Calculated properties

compound, symmetry, system, theory, remark, result
"gallium zinc oxide (amorphous, 1 Ga per 1 Zn)", -, "Ga atom (bonded to 4 O; 3.88 Å from the defect) at an O vacancy holding two H (charge 0; as two H on metals; the missing O was bonded to 2 Ga and 1 Zn; nearest metals Ga at 1.7 Å, Ga at 2.0 Å, Zn at 2.4 Å, Zn at 3.0 Å and Zn at 3.3 Å)", LAK on r2SCAN geometries, such values missed their lab check; a learned potential made the glass, ⁷¹Ga quadrupolar coupling constant C_Q 14.5 MHz
"indium gallium oxide (amorphous, 1 In per 2 Ga)", -, "H atom (neighbours Ga at 1.68 Å (which has 4 O), In at 1.92 Å (5 O); nearest O at 2.38 and 2.49 Å; H at 2.04 Å) at an O vacancy holding two H (charge 0; as two H on metals; the missing O was bonded to 1 In and 2 Ga; nearest metals Ga at 2.0 Å, Ga at 2.2 Å, In at 2.3 Å, Ga at 2.8 Å and Ga at 3.5 Å)", HSE06 on r2SCAN geometries, "such values missed their lab check, which had only other elements; a learned potential made the glass", ²H C_Q 0.073 MHz; η (EFG) 0.21
Hf1 O2, Pca2₁, "Ti-F pair (TiHf–FO), charge +2, spin 1/2, on the O site with 3 Hf at a mean 2.10 Å, about C1 symmetry, nucleus: Ti with 6 O at 1.88 to 2.10 Å and 1 F at 2.47 Å, part of the defect, 2.1 Å from the atom with the most spin", HSE06, "transition-metal guests' couplings missed their lab check; much of the isotropic part may be the PAW potential's error; the electron may be partly the host's own; the orbital term is left out, and may be large", ⁴⁷Ti isotropic hyperfine coupling constant 4.53 MHz
"indium gallium oxide (amorphous, 3 In per 1 Ga)", -, "O atom (neighbours In at 2.08 Å (which has 6 O), In at 2.09 Å (6 O), In at 2.19 Å (6 O); 2.63 Å from the defect) at interstitial H (charge -1; as H on metal; nearest metals In at 1.8 Å, Ga at 2.1 Å, In at 2.7 Å, In at 2.9 Å and In at 3.3 Å)", HSE06 on r2SCAN geometries, such values missed their lab check; a learned potential made the glass; usually not the lowest form at this charge, ¹⁷O NMR quadrupolar coupling parameter C_Q -4.03 MHz; η (EFG) 0.65
reaction CH3CH(CH2)CH3* → CH3C(CH2)CH3* + H* on Al-terminated θ-CuAl2(001) precovered with 2.7 (Cp) per nm², -, A = 1.83 nm², harmonic transition-state theory on rev-vdW-DF2, "this method missed its lab check on clean surfaces' barriers; the layer rearranges into a higher form than its reference, and a lower one may exist", "log10 of the rate constant of the forward reaction in s⁻¹ at 200 °C 1.4; log10 of the rate constant of the forward reaction in s⁻¹ at 300 °C 3.5; log10 of the rate constant of the forward reaction in s⁻¹ at 400 °C 4.9; log₁₀(k_−1/s⁻¹), reverse step, per site with θ = 1 for each reacting adsorbate, T = 300 °C -0.1"
Y at the fcc Cu Σ9 (221)[11̄0] symmetric tilt GB, -, 1 solute atom per 0.77 nm², r2SCAN, not checked against measurements, "solute segregation energy at the fracture surface, lowest-energy site of both surfaces, relative to a substitutional site in bulk Cu (negative means attraction to the surface) -1.96 eV"
"bare tetragonal SrTiO3(001), SrO-ended", -, "ordered monolayer of the phosphonic acid C8H19O3P (R-PO(OH)2 → RPO3H* + H*, R = octyl, H* on a surface anion)", rev-vdW-DF2, "not checked against measurements; a small difference, which magnifies errors", "ΔE per added molecule (3.30 → 4.95 molecules/nm², ΔE < 0 favorable) -2.9 eV"
ceria (CeO2), Fm-3m, Gd on Ce's site, r2SCAN, -, QTAIM charge of the Gd atom with the defect in the +2 charge state 2.21 e; QTAIM charge of the Gd atom with the defect in the +1 charge state 2.22 e; QTAIM charge of the Gd atom with the defect in the -1 charge state 2.22 e
transition state of the gas-phase protolysis Rh(EtCp)(CO)2 + PH3 → Rh(PH2)(CO)2 + EtCpH, -, singlet path; EtCpH: 1-ethylcyclopentadiene, ωB97X-D3(BJ), -, d(H–C) of the forming bond 1.38 Å; MBO of the forming H–C bond 0.44
zinc-blende GaP, F4̄3m, "vacancy-O pair (VGa–OP), charge -2, C3v symmetry, local vibrational mode: the 2nd highest of 2, in a phonon gap", r2SCAN, the cell may be too small, mode kinetic energy fraction on the defect O 0.59; kinetic energy fraction of the mode localised on the largest contributor of the 3 Ga neighbours at 2.00 Å from the defect O 0.04; 2nd highest kinetic energy distribution (KED) fraction among the 3 gallium atoms 2.00 Å from the defect's oxygen 0.04; kinetic energy fraction of the mode localised on the 3rd largest contributor of the 3 Ga neighbours at 2.00 Å from the defect O 0.04; angle between ⟨111⟩ and the displacement of the defect O atom 0 deg
initially clean GaN(101̄0) with 3.0 adsorbed HBr molecules per nm², -, "reaction HBr(g) → HBr(surface, split or whole), cell area 0.99 nm²", RPBE//r2SCAN+rVV10, not checked against measurements, mean reaction energy between zero coverage and this coverage -2.63 eV; average reaction energy from 2.0 per nm² to this coverage -2.37 eV
splitting of the germanium model compound GeH(GeH₃)(OH)-GeH₃ at the Ge-Ge bond by the NH₂O⁻ anion in water, -, "3 added explicit waters, c(etchant) = 1 mol/L, along the associative path", B3LYP-D4/C-PCM, this method missed its lab check; ωB97M-V's barriers for Ge and SiGe are far above those from measured etch rates, G(top) − G(bottom) at 25 °C for the two points that set the ωB97M-V barrier 77.2 kJ/mol